DFT results

crystal, space group, functional, elastic Debye temperature θD [K]
Cd2SeTe, #160, SevenNet-0 (machine-learned potential), 138.7
Ga3AlAs4, #115, GFN1-xTB (tight binding), 270.5
Sc3AlN4, #65, DFT (PBE), 889.6
NbRu2Co, #123, DFT (PBEsol), 489.3